Simulation summary

Task: estimate the BLYP result for half-Heusler MnIrSn.
Answer: E$_{form}$ -0.16 eV per atom